Calculated properties

Task: estimate the PET-MAD-S 1.6+D3(BJ) (machine-learned potential) result for a neutral Ga monovacancy (V_Ga) (site 6 of 6) in Ga6AlAs6Sb (space group R3m, rhombohedral) (42-atom supercell, elemental reference states).
Answer: formation enthalpy 2.51 eV

Task: estimate the vdW-DF-cx result for a neutral Al monovacancy (V_Al) in δ-LiAlO2 (40-atom supercell, elemental reference states) (remark: doubtful: it includes the strain energy of another functional's geometry).
Answer: formation enthalpy 12.02 eV

Q: What does r2SCAN give for a neutral Te monovacancy (V_Te) (next to 1 Hg, 1 Pb and 2 Zn) in PbHgZn2Te4 (space group Pmm2, orthorhombic) (32-atom supercell, elemental reference states)?
A: The formation enthalpy is 1.09 eV.

Q: What does HSE06 give for a neutral Cs monovacancy (V_Cs) (16-fold site) in Cs4Cu2SbBi (space group Amm2, orthorhombic) (32-atom supercell, elemental reference states) (remark: doubtful: it includes the strain energy of another functional's geometry)?
A: The formation enthalpy is 1.42 eV.

Q: What does PBEsol give for a neutral Zn vacancy (next to 2 Se and 2 Te) in Cd4Zn2Se5Te (space group Cm) (36-atom cell, from the pure elements)?
A: The formation enthalpy is 2.79 eV.

Q: What does LDA give for a neutral S monovacancy (V_S) (site 1 of 5) in W3MoS5Te3 (space group P3m1, trigonal) (36-atom supercell, elemental reference states) (remark: doubtful: it includes the strain energy of another functional's geometry)?
A: The formation enthalpy is 4.00 eV.

Q: What does PBEsol give for a neutral Mg vacancy in Rb2MgCl2Br2 (space group I4/mmm) (35-atom cell, from the pure elements)?
A: The formation enthalpy is 7.06 eV.

Task: estimate the HSE06 result for a neutral In-on-Al antisite defect (In_Al) (site 1 of 4) in In2Al4N3P3 (space group P1, triclinic) (24-atom supercell, elemental reference states) (remark: doubtful: it includes the strain energy of another functional's geometry).
Answer: formation enthalpy 2.33 eV

Q: What does HSE06 give for a neutral Ca-on-Pd antisite in Ca2Pd6Sn (space group P-3) (27-atom cell, from the pure elements) (remark: doubtful: it includes the strain energy of another functional's geometry)?
A: The formation enthalpy is 0.47 eV.

Task: estimate the rev-vdW-DF2 result for a neutral As interstitial in In5NAs4 (space group I-4) (30-atom cell, from the pure elements) (remark: doubtful: it includes the strain energy of another functional's geometry).
Answer: formation enthalpy 3.01 eV

Q: What does HSE06 give for a neutral Be monovacancy (V_Be) in NaBe4As3 (space group P4/mmm, tetragonal) (64-atom supercell, elemental reference states) (remark: doubtful: it includes the strain energy of another functional's geometry)?
A: The formation enthalpy is 1.41 eV.

Q: What does HSE06 give for a neutral Ru monovacancy (V_Ru) in Zr4RuPd (space group P4/mmm, tetragonal) (24-atom supercell, elemental reference states) (remark: doubtful: it includes the strain energy of another functional's geometry)?
A: The formation enthalpy is 2.27 eV.

Q: What does PBEsol give for a neutral Si monovacancy (V_Si) (6-fold site) in Sc3Si5 (space group P1, triclinic) (32-atom host supercell, Si-rich regime)?
A: The formation enthalpy is 1.39 eV.

Q: What does r²SCAN+SOC give for a neutral P vacancy (site 3 of 5) in Mo8P5 (space group Pm) (26-atom cell, Mo-rich) (remark: doubtful: it includes the strain energy of another functional's geometry)?
A: The formation enthalpy is 1.71 eV.

Q: What does r²SCAN+rVV10+SOC give for a neutral In monovacancy (V_In) (site 7 of 8) in In8TeS2Se5 (space group P3m1, trigonal) (48-atom supercell, elemental reference states) (remark: doubtful: it includes the strain energy of another functional's geometry)?
A: The formation enthalpy is 3.18 eV.

Task: estimate the PBEsol result for a neutral Sc-on-Mo antisite defect (Sc_Mo) in MgSc2MoO6 (space group R3, rhombohedral) (40-atom supercell, elemental reference states).
Answer: formation enthalpy -5.38 eV